We ran harmonic transition-state theory on r2SCAN+rVV10//rev-vdW-DF2 on the reaction CH3CH(CH3)OH* → CH3C(CH3)OH* + H* on Mo(110) precovered with 3.6 PF3 per nm² (1.12 nm² cell) (remark: the same calculation in rev-vdW-DF2 missed its lab check on clean surfaces' barriers; may be too fast, as any rise to the separated fragments isn't counted) and found that its log10 of the forward rate coefficient in s⁻¹ at 200 °C is 4.2, its log10 of the forward rate coefficient in s⁻¹ at 300 °C is 5.6 and its log10 of the forward rate coefficient in s⁻¹ at 400 °C is 6.6.
We ran harmonic transition-state theory on optB88-vdW//rev-vdW-DF2 on the loss of one H atom from adsorbed CH$_2$C(O)CHC(CH)O to the Rh(100) surface, leaving CH$_2$C(O)CHC(C)O* and H* (remark: the same calculation in rev-vdW-DF2 missed its lab check on barriers) and found that its log10 of the forward rate coefficient in s⁻¹ at 200 °C is 7.4, its log10 of the forward rate coefficient in s⁻¹ at 300 °C is 8.6, its log10 of the forward rate coefficient in s⁻¹ at 400 °C is 9.4 and its log10 of the site-normalized backward rate constant in s⁻¹ at unit coverages, 300 °C is 6.7.
We ran harmonic transition-state theory on RPBE//rev-vdW-DF2 on the surface reaction CH$_3$CH_ads → CH$_3$C_ads + H_ads on RuAl(110), Al/Ru termination (remark: the saddle is mainly another motion than the bond's breaking) and found that its log10 of the forward rate coefficient in s⁻¹ at 200 °C is 13.0, its log10 of the forward rate coefficient in s⁻¹ at 300 °C is 13.1, its log10 of the forward rate coefficient in s⁻¹ at 400 °C is 13.1 and its log10 of the site-normalized backward rate constant in s⁻¹ at unit coverages, 300 °C is 3.3.
When the loss of one H atom from adsorbed Pt(CH$_2$CHCH$_2$)$_2$ to the Pt(111) surface, leaving Pt(CH$_2$CHCH$_2$)(CH$_2$CCH$_2$)* and H* is calculated with harmonic transition-state theory on r2SCAN+rVV10//rev-vdW-DF2 (remark: the same calculation in rev-vdW-DF2 missed its lab check on barriers), the log10 of the forward rate coefficient in s⁻¹ at 200 °C is 7.4, the log10 of the forward rate coefficient in s⁻¹ at 300 °C is 8.5, the log10 of the forward rate coefficient in s⁻¹ at 400 °C is 9.3, the log10 of the site-normalized backward rate constant in s⁻¹ at unit coverages, 300 °C is 5.9 and the log10 of the reaction probability per gas-surface collision at 300 °C is 0.0.
When Al(CH₃)Cl₂(ads) → AlCl₂(ads) + CH₃(ads) on NiAl(100) with Al termination is calculated with harmonic transition-state theory on rev-vdW-DF2 (remark: this method missed its lab check on barriers), the log10 of the forward rate coefficient in s⁻¹ at 200 °C is 5.9, the log10 of the forward rate coefficient in s⁻¹ at 300 °C is 7.0, the log10 of the forward rate coefficient in s⁻¹ at 400 °C is 7.8, the log10 of the site-normalized backward rate constant in s⁻¹ at unit coverages, 300 °C is 7.6 and the log10 of the reaction probability per gas-surface collision at 300 °C is 0.0.
When the reaction Co(iPr-amd)2* → Co(iPr-amd)* + iPr-amd* on Si-terminated CoSi2(111) precovered with 5.4 Cl per nm² (1.49 nm² cell, iPr-amd: N,N'-diisopropylacetamidinate) is calculated with harmonic transition-state theory on optB88-vdW//rev-vdW-DF2 (remark: the same calculation in rev-vdW-DF2 missed its lab check on clean surfaces' barriers; includes a transfer of charge that depends on the cell, and is probably overstated; a lower path may have been missed; may be too fast, as any rise to the separated fragments isn't counted), the log10 of the forward rate coefficient in s⁻¹ at 200 °C is -13.1, the log10 of the forward rate coefficient in s⁻¹ at 300 °C is -8.9 and the log10 of the forward rate coefficient in s⁻¹ at 400 °C is -6.0.
We ran harmonic transition-state theory on RPBE//rev-vdW-DF2 on the reaction Ir(MeCp)(cod)* + O* → Ir(cod)* + cyclo[C(CH3)CH(O)CHCHCH]* on Ir(100) (cod: 1,5-cyclooctadiene) (remark: the path may rise further; only an estimate, as no saddle converged) and found that its log10 of the forward rate coefficient in s⁻¹ per surface site at 200 °C, for unit coverages of the reactants is 11.1, its log10 of the forward rate coefficient in s⁻¹ per surface site at 300 °C, for unit coverages of the reactants is 11.2, its log10 of the forward rate coefficient in s⁻¹ per surface site at 400 °C, for unit coverages of the reactants is 11.4 and its log10 of the site-normalized backward rate constant in s⁻¹ at unit coverages, 300 °C is -9.3.
When the elementary step SiHF$_2$* + * → SiHF* + F* on Mo$_5$Si$_3$(110) with Si termination is calculated with harmonic transition-state theory on RPBE//rev-vdW-DF2, the log10 of the forward rate coefficient in s⁻¹ at 200 °C is 1.5, the log10 of the forward rate coefficient in s⁻¹ at 300 °C is 3.5, the log10 of the forward rate coefficient in s⁻¹ at 400 °C is 4.9 and the log10 of the site-normalized backward rate constant in s⁻¹ at unit coverages, 300 °C is 8.4.
We ran harmonic transition-state theory on r2SCAN+rVV10//rev-vdW-DF2 on the reaction RhCl(CO)2* → Rh(CO)2* + Cl* on Si-terminated MnP-type RhSi(011) (axes b < a < c) precovered with 7.6 CH3 per nm² (A = 1.58 nm²) (remark: the same calculation in rev-vdW-DF2 missed its lab check on clean surfaces' barriers; the surface itself rearranges; the layer rearranges into a higher form than its reference, and a lower one may exist; the barrier may be too high, as the path starts above the reactants' lowest state; the search may have missed a lower arrangement of the layer; may be too fast, as any rise to the separated fragments isn't counted) and found that its log10 of the forward rate coefficient in s⁻¹ at 200 °C is 7.2, its log10 of the forward rate coefficient in s⁻¹ at 300 °C is 8.3 and its log10 of the forward rate coefficient in s⁻¹ at 400 °C is 9.1.
When the reaction Al(CH3)2Cl* → Al(CH3)2* + Cl* on Al-terminated γ-TiAl(110) precovered with 8.8 CH3 per nm² (A = 1.37 nm²) is calculated with harmonic transition-state theory on RPBE//rev-vdW-DF2 (remark: the surface itself rearranges; the layer rearranges into a lower form than its reference; an adsorbed state may be short-lived; the layer has a lower arrangement that the search missed; the barrier may be too high, as the path starts above the reactants' lowest state; the saddle has no imaginary mode on a rigid slab; counts from the reactant's rearranged layer; the top may be too high, as its layer is in a higher form than the reactant's; the search may have missed a lower arrangement of the layer; may include a further rebuilding of the surface; the layer is metastable; may be too fast, as any rise to the separated fragments isn't counted; the reactant is unbound in this method, so this means little), the log10 of the forward rate coefficient in s⁻¹ at 200 °C is -2.8, the log10 of the forward rate coefficient in s⁻¹ at 300 °C is 0.0 and the log10 of the forward rate coefficient in s⁻¹ at 400 °C is 1.9.
When MoF$_6$* dissociation into MoF$_5$* and F* on the Si-terminated (112) surface of tetragonal MoSi$_2$ with 19.4 preadsorbed Mo atoms per nm² (A = 1.24 nm²) is calculated with harmonic transition-state theory on RPBE//rev-vdW-DF2 (remark: an adsorbed state may be short-lived; may be too fast, as any rise to the separated fragments isn't counted; further bonds break past the saddle), the log10 of the forward rate coefficient in s⁻¹ at 200 °C is 13.0, the log10 of the forward rate coefficient in s⁻¹ at 300 °C is 13.0 and the log10 of the forward rate coefficient in s⁻¹ at 400 °C is 13.0.
When the reaction Al(N(CH3)2)(iPr-amd)* → Al(iPr-amd)* + N(CH3)2* on Al/Cu-terminated θ-CuAl2(101) (iPr-amd: N,N'-diisopropylacetamidinate) is calculated with harmonic transition-state theory on RPBE//rev-vdW-DF2, the log10 of the forward rate coefficient in s⁻¹ at 200 °C is 7.8, the log10 of the forward rate coefficient in s⁻¹ at 300 °C is 8.9, the log10 of the forward rate coefficient in s⁻¹ at 400 °C is 9.6 and the log10 of the site-normalized backward rate constant in s⁻¹ at unit coverages, 300 °C is 9.8.
We ran harmonic transition-state theory on r2SCAN+rVV10//rev-vdW-DF2 on the surface step dmap* + H$_2$O$_2$* → Hdmap* + OOH* over the (111) facet of Ni (Hdmap: 1-dimethylamino-2-propanol, dmap: 1-dimethylamino-2-propoxide) (remark: the same calculation in rev-vdW-DF2 missed its lab check on barriers; close to its periodic image, so may depend on the cell's size; no saddle was found on the path; a reactant or product has no intact minimum; further bonds break past the saddle) and found that its log10 of the forward rate coefficient in s⁻¹ per surface site at 200 °C, for unit coverages of the reactants is 9.5, its log10 of the forward rate coefficient in s⁻¹ per surface site at 300 °C, for unit coverages of the reactants is 10.1 and its log10 of the forward rate coefficient in s⁻¹ per surface site at 400 °C, for unit coverages of the reactants is 10.5.
We ran harmonic transition-state theory on RPBE//rev-vdW-DF2 on the dissociation of CH$_2$CHCH$_2$* into CH$_2$CCH$_2$* and H* on the Si-terminated NiSi$_2$(111) surface precovered with 2.6 Si atoms/nm² (A = 1.15 nm²) (remark: the surface itself rearranges) and found that its log10 of the forward rate coefficient in s⁻¹ at 200 °C is 0.4, its log10 of the forward rate coefficient in s⁻¹ at 300 °C is 2.8, its log10 of the forward rate coefficient in s⁻¹ at 400 °C is 4.6 and its log10 of the site-normalized backward rate constant in s⁻¹ at unit coverages, 300 °C is 0.2.
When the reaction Cu(cyclo[CCHCHCHCH])* → Cu* + cyclo[CCHCHCHCH]* on Cu(111) is calculated with harmonic transition-state theory on optB88-vdW//rev-vdW-DF2 (remark: the same calculation in rev-vdW-DF2 missed its lab check on barriers; an adsorbate's ring lies on the surface, and has nearly left its metal), the log10 of the forward rate coefficient in s⁻¹ at 200 °C is 5.9, the log10 of the forward rate coefficient in s⁻¹ at 300 °C is 7.1 and the log10 of the forward rate coefficient in s⁻¹ at 400 °C is 7.9.
When the reaction Al(CH3CH(CH2)CH3)3Br* + ZrBr3* → Al(CH3CH(CH2)CH3)2Br* + Zr(CH3CH(CH2)CH3)Br3* on Al-terminated D023-ZrAl3(110) is calculated with harmonic transition-state theory on RPBE//rev-vdW-DF2, the log10 of the forward rate coefficient in s⁻¹ per surface site at 200 °C, for unit coverages of the reactants is 0.0, the log10 of the forward rate coefficient in s⁻¹ per surface site at 300 °C, for unit coverages of the reactants is 2.1, the log10 of the forward rate coefficient in s⁻¹ per surface site at 400 °C, for unit coverages of the reactants is 3.6 and the log10 of the site-normalized backward rate constant in s⁻¹ at unit coverages, 300 °C is 0.0.
We ran harmonic transition-state theory on rev-vdW-DF2 on the reaction Ru(Me-amd)2(CO)2* → Ru(Me-amd)2(CO)* + CO* on Ru(10-15) precovered with 5.9 O per nm² (1.69 nm² cell, Me-amd: N,N'-dimethylacetamidinate) (remark: this method missed its lab check on clean surfaces' barriers; the layer rearranges into a higher form than its reference, and a lower one may exist; the search may have missed a lower arrangement of the layer; only an estimate, as no saddle converged; may be too fast, as any rise to the separated fragments isn't counted) and found that its log10 of the forward rate coefficient in s⁻¹ at 200 °C is 6.5, its log10 of the forward rate coefficient in s⁻¹ at 300 °C is 7.7, its log10 of the forward rate coefficient in s⁻¹ at 400 °C is 8.5 and its log10(reaction probability per collision from the gas) at 300 °C, site blocking by the layer ignored is 0.0.
When the reaction AlCl2I* → AlClI* + Cl* on Al-terminated Ni2Al3(10-11) is calculated with harmonic transition-state theory on rev-vdW-DF2 (remark: this method missed its lab check on barriers), the log10 of the forward rate coefficient in s⁻¹ at 200 °C is 9.1, the log10 of the forward rate coefficient in s⁻¹ at 300 °C is 9.8, the log10 of the forward rate coefficient in s⁻¹ at 400 °C is 10.3, the log10 of the site-normalized backward rate constant in s⁻¹ at unit coverages, 300 °C is 9.6 and the log10 of the reaction probability per gas-surface collision at 300 °C is 0.0.
When the reaction CH3C(CH2)CH3* → CH3C(CH2)CH2* + H* on Al/Cu-terminated η2-CuAl(001) (axes b < c < a) is calculated with harmonic transition-state theory on RPBE//rev-vdW-DF2, the log10 of the forward rate coefficient in s⁻¹ at 200 °C is 3.2, the log10 of the forward rate coefficient in s⁻¹ at 300 °C is 5.1, the log10 of the forward rate coefficient in s⁻¹ at 400 °C is 6.4, the log10 of the site-normalized backward rate constant in s⁻¹ at unit coverages, 300 °C is 3.6 and the log10 of the reaction probability per gas-surface collision at 300 °C is -10.9.
We ran harmonic transition-state theory on RPBE//rev-vdW-DF2 on *Mo(NH)(PF$_3$)$_3$ → *Mo(NH)(PF$_3$)$_2$ + *PF$_3$ on β-Mo$_2$N(001) (Mo/N-terminated) (remark: only an estimate, as no saddle converged) and found that its log10 of the forward rate coefficient in s⁻¹ at 200 °C is 7.3, its log10 of the forward rate coefficient in s⁻¹ at 300 °C is 8.2, its log10 of the forward rate coefficient in s⁻¹ at 400 °C is 8.9 and its log10 of the site-normalized backward rate constant in s⁻¹ at unit coverages, 300 °C is 9.2.
We ran harmonic transition-state theory on RPBE//rev-vdW-DF2 on the reaction cyclo[CH(SiI$_2$)CHCHCHCH]* → cyclo[CH(SiI)CHCHCHCH]* + I* on Si-terminated HfSi(210) (axes b < c < a) and found that its log10 of the forward rate coefficient in s⁻¹ at 200 °C is 12.3, its log10 of the forward rate coefficient in s⁻¹ at 300 °C is 12.4, its log10 of the forward rate coefficient in s⁻¹ at 400 °C is 12.4 and its log10 of the site-normalized backward rate constant in s⁻¹ at unit coverages, 300 °C is 9.3.
When the reaction Ti(N(CH3)2)2Cl2* + H* → Ti(N(CH3)2)Cl2* + HN(CH3)2* on Si-terminated C49-TiSi2(021) (axes a < c < b) is calculated with harmonic transition-state theory on optB88-vdW//rev-vdW-DF2 (remark: the same calculation in rev-vdW-DF2 missed its lab check on barriers), the log10 of the forward rate coefficient in s⁻¹ per surface site at 200 °C, for unit coverages of the reactants is -5.7, the log10 of the forward rate coefficient in s⁻¹ per surface site at 300 °C, for unit coverages of the reactants is -2.4, the log10 of the forward rate coefficient in s⁻¹ per surface site at 400 °C, for unit coverages of the reactants is 0.0 and the log10 of the site-normalized backward rate constant in s⁻¹ at unit coverages, 300 °C is -1.7.
When SiHCl$_3$* → SiHCl$_2$* + Cl* on Co-precovered Co/Si-terminated CoSi(100) (20.5 Co/nm²) (A = 1.17 nm²) is calculated with harmonic transition-state theory on RPBE//rev-vdW-DF2 (remark: it may split as it lands; further bonds break past the saddle; the reactant is unbound in this method, so this means little), the log10 of the forward rate coefficient in s⁻¹ at 200 °C is 6.8, the log10 of the forward rate coefficient in s⁻¹ at 300 °C is 7.8 and the log10 of the forward rate coefficient in s⁻¹ at 400 °C is 8.5.
We ran harmonic transition-state theory on rev-vdW-DF2 on the reaction Hf(NH)Cl* → HfCl* + NH* on Hf/N-terminated HfN(100) (remark: this method missed its lab check on barriers) and found that its log10 of the forward rate coefficient in s⁻¹ at 200 °C is -14.9, its log10 of the forward rate coefficient in s⁻¹ at 300 °C is -10.2, its log10 of the forward rate coefficient in s⁻¹ at 400 °C is -6.8 and its log10 of the site-normalized backward rate constant in s⁻¹ at unit coverages, 300 °C is 10.7.
We ran harmonic transition-state theory on RPBE//rev-vdW-DF2 on the reaction TaH2(NH3)Cp2* → TaH(NH3)Cp2* + H* on N-terminated ε-TaN(10-11) (remark: an adsorbate's ring lies on the surface, and has nearly left its metal) and found that its log10 of the forward rate coefficient in s⁻¹ at 200 °C is 9.6, its log10 of the forward rate coefficient in s⁻¹ at 300 °C is 10.3, its log10 of the forward rate coefficient in s⁻¹ at 400 °C is 10.7 and its log10 of the site-normalized backward rate constant in s⁻¹ at unit coverages, 300 °C is 7.6.
When the reaction SiOC(CH3)(CHC(CH3)(O))* → acac* + Si* on Sc/Si-terminated ScSi(010) (axes c < a < b) (acac: acetylacetonate) is calculated with harmonic transition-state theory on rev-vdW-DF2 (remark: this method missed its lab check on barriers), the log10 of the forward rate coefficient in s⁻¹ at 200 °C is 11.1, the log10 of the forward rate coefficient in s⁻¹ at 300 °C is 11.5, the log10 of the forward rate coefficient in s⁻¹ at 400 °C is 11.7 and the log10 of the site-normalized backward rate constant in s⁻¹ at unit coverages, 300 °C is 3.5.